RPBE on r2SCAN+rVV10 geometries predicts that one V atom on free-standing graphene with a divacancy whose 4 rim atoms are each terminated by one H (remark: the same calculation in r2SCAN+rVV10 missed its lab check) has a maximum binding energy over all sites, relative to the free atom (positive = bound) of 1.80 eV, an energy at the penetration transition state, referenced to the free atom of -0.89 eV, a most favourable site energy, adatom on the perfect sheet taken as zero of -1.15 eV and a transition-state energy of through-layer migration, adatom on the pristine layer as reference of -0.23 eV. scalar-relativistic r2SCAN predicts that an isolated O⁰–Re⁰ atom pair (putative electronic ground state) has an energy of the second-lowest electron configuration found relative to the lowest at r = 0.9 Å of 0.85 eV, an energy of the second-lowest electron configuration found relative to the lowest at r = 1 Å of 0.03 eV, an energy of the second-lowest electron configuration found relative to the lowest at r = 1.1 Å of 0.64 eV, an energy of the second-lowest electron configuration found relative to the lowest at r = 1.4 Å of 0.91 eV and an energy of the second-lowest electron configuration found relative to the lowest at r = 1.5 Å of 0.44 eV. r2SCAN ΔSCF on r2SCAN+rVV10 geometries predicts that an N atom (in C2H7AlN; bonded to 2 H and Al; accepting 2 H bonds from N, donating an H bond to N) of the adsorbed product of the step N-AlEt2* + NH3 → N-AlEt(NH2)* + C2H6 (earlier: AlEt3 monomer binds at N-H and loses Et as C2H6) on AlN(10-10), with one NH2 on each top Al and one H on each top N (coverage 1.08 per nm²) (remark: its lab check passed, but had no case like this; the product may have lower forms) has an E<sub>B</sub>(N 1s) (adsorbate-free surface E<sub>vac</sub> = 0, calibrated to one experimental line) of 401.69 eV, a ΔBE(N 1s) vs. the substrate peak of 0.82 eV, an initial-state contribution to the N 1s core-level shift relative to the substrate peak of -0.24 eV and a final-state term of ΔE<sub>B</sub>(N 1s) relative to the substrate peak of 1.06 eV. r2SCAN gives interstitial O at the Σ3 (111)[1-10] symmetric tilt grain boundary in bcc Mo (one O atom per 0.17 nm² of boundary, pulled along its normal at 0 K with the lateral lattice held, 30-site bicrystal 4.5 Å across at its narrowest with boundaries 14 Å apart, strain counted from the clean bicrystal's length, tension positive) a stress along the loading direction at 0% strain of -5.8 GPa, a stress along the loading direction at 3% strain of 5.8 GPa, a stress along the loading direction at 6% strain of 14.8 GPa, a stress along the loading direction at 9% strain of 18.6 GPa, a stress along the loading direction at 10.5% strain of 20.5 GPa and a stress along the loading direction at 11.25% strain of 21.3 GPa. r2SCAN+rVV10//rev-vdW-DF2 predicts that the reaction Ru(CH2CHCHCH2)(CO)3(g) + H2(g) → Ru(s) + 2 C2H4(g) + 3 CO(g) (remark: this method missed its lab check, putting depositions too far uphill) has a ZPE-uncorrected reaction energy (electronic energies only) of 2.91 eV, a Gibbs free energy of reaction at 200 °C and 1 bar partial pressure of each gas of 0.58 eV, a Gibbs free energy of reaction at 300 °C and 1 bar partial pressure of each gas of 0.11 eV and a Gibbs free energy of reaction at 400 °C and 1 bar partial pressure of each gas of -0.35 eV. rev-vdW-DF2 predicts that the elementary step Mo(NH<sub>3</sub>)Cl<sub>3</sub>* → Mo(NH<sub>2</sub>)Cl<sub>3</sub>* + H* on β-Mo<sub>2</sub>N(001) (Mo/N termination) (remark: this method puts whole depositions too far uphill) has a ΔE of reaction with adsorbates at infinite separation of -0.81 eV. LAK on r2SCAN geometries predicts that GaAs (F-43m) with Be on 3.12% of the Ga sites (6.9×10²⁰ cm⁻³) (periodic array of neutral dopants, at the undoped r2SCAN lattice, no spin-orbit coupling) (remark: not checked against measurements) has an E<sub>V</sub>(doped) − E<sub>V</sub>(undoped) with the host cores aligned of 0.053 eV, a fraction of spectral weight preserved at the valence band edge of 99 %, a proportion of the VBM wavefunction residing on Be of 0.6 %, a change in CBM energy due to doping, with the host atom cores as reference of 0.067 eV, a conduction-band-edge spectral weight after doping of 97 % and a beryllium character of the conduction band edge of 0.4 %. r2SCAN predicts that the C<sub>Al</sub>-C<sub>O</sub> associate in sapphire (aluminium oxide) (charge state -3) (remark: such values missed their lab check) has an initial-state chemical shift of the oxygen 1s binding energy for one atom 2.3 Å from the centre of the defect, referenced to the perfect lattice of -2.41 eV, an initial-state chemical shift of the oxygen 1s binding energy for one atom 2.4 Å from the centre of the defect, referenced to the perfect lattice of -2.33 eV, an O 1s binding-energy shift from the defect-free crystal in the initial-state approximation (average of 2 atoms 2.6 Å from the defect center) of -2.31 eV, an O 1s binding-energy shift from the defect-free crystal in the initial-state approximation (average of 2 atoms 2.9 Å from the defect center) of -1.17 eV, an initial-state chemical shift of the oxygen 1s binding energy for one atom 3.2 Å from the centre of the defect, referenced to the perfect lattice of -2.23 eV and an initial-state chemical shift of the oxygen 1s binding energy for one atom 3.4 Å from the centre of the defect, referenced to the perfect lattice of -1.02 eV. HSE06 on r2SCAN geometries predicts that an O atom (bonded to 2 In and 1 Zn; 3.01 Å from the defect) at an O vacancy (charge +2; the missing O was bonded to 1 In, 1 Ga and 1 Zn; nearest metals In at 1.8 Å, Zn at 2.1 Å, Ga at 2.5 Å, Zn at 2.8 Å and Zn at 3.1 Å) in low-density a-InGaZnO<sub>4</sub> model with ρ = 5.24 g·cm⁻³ (remark: such values missed their lab check; a learned potential made the glass; includes a lasting rearrangement of the glass) has a ¹⁷O quadrupole coupling constant (C_Q) of 6.36 MHz. ωB97M-V/C-PCM//B3LYP-D4 gives Zr–O bond cleavage in Zr(OH)<sub>3</sub>-OZr(OH)<sub>3</sub> (a cluster model of ZrO<sub>2</sub>) by F⁻ in aqueous solution (3 added explicit waters, c(etchant) = 1 mol/L, via initial addition of the new group to the metal) (remark: this method missed its lab check; the metal has fewer neighbors than in many solids, so may react far more easily than its film; the metal may hold too few waters; ωB97M-V's barriers on metals are below measured ones; forms with a further bridge, which can be much lower, were left out) a Gibbs free energy barrier at 25 °C (largest rise from the reactants or any preceding minimum, including off-path minima) of 62.2 kJ/mol and a log10(k<sub>Eyring</sub>/s⁻¹) per bond at 25 °C with 1 mol/L etchant of 1.9. HSE06 gives Nb on Mo's site beside N on S's site in free-standing monolayer 2H-MoS2 (remark: a lower bound, as the guest's own compounds aren't counted; not checked against measurements) an energy of formation of the uncharged defect in molybdenum-rich conditions, with niobium referred to body-centred cubic Nb and nitrogen to gaseous N<sub>2</sub> of 0.06 eV and an energy of formation of the uncharged defect in sulfur-rich conditions, with niobium referred to body-centred cubic Nb and nitrogen to gaseous N<sub>2</sub> of -1.40 eV. RPBE//r2SCAN+rVV10 predicts that the reaction Ge2H6(g) → Ge2H5* + H* (dissociative adsorption) at neighbouring atoms of two dimers in one row (bare Si and bare Si) on 2×1-reconstructed Si(001), otherwise H-terminated (2.36 nm² slab cell) (remark: r2SCAN+rVV10 missed its lab check on barriers; the saddle may be that of another motion) has an activation barrier from the adsorbed state of -0.31 eV, a TS energy vs. separated reactants of 0.02 eV, an activation energy for the back reaction of 2.18 eV and an effective energy barrier (largest climb from any state to any later state on the path) of 0.33 eV. optB86b-vdW predicts that bilayer α-In<sub>2</sub>Se<sub>3</sub> with AcBbA BcCaB stacking (tetrahedral sides facing each other) (anion sites in capitals, lowest plane first, at a biaxial strain of -2%) (remark: not checked against measurements; a layer's own planes slip at some shifts, so it may keep its form only by symmetry; sensitive to the choice of valence shells) has a spacing of the atomic planes bounding the van der Waals gap of 3.077 Å. RPBE//PBE0-D3(BJ) gives the gas-phase reaction MoBr4 → MoBr3 + Br (remark: not checked against measurements) a reaction enthalpy Δ<sub>r</sub>H at T = 298 K of 269.8 kJ/mol. ωB97M-V//ωB97X-D3(BJ) predicts that the gas-phase dissociative electron attachment e⁻ + WCl5(PMe3) → WCl4(PMe3) + Cl⁻ (remark: not checked against measurements) has a reaction threshold energy from thermochemistry at 0 K of -1.04 eV. r2SCAN+rVV10 gives a free-standing fluorite (Fm-3m) CeO<sub>2</sub>(100) slab with 6 cation layers (clean surface) (remark: not checked against measurements) a mean bond length in cation plane 1 from each surface, averaged over both sides of 2.245 Å, a mean bond length in cation plane 2 from each surface, averaged over both sides of 2.336 Å and a mean bond length in cation plane 3 from each surface, averaged over both sides of 2.345 Å.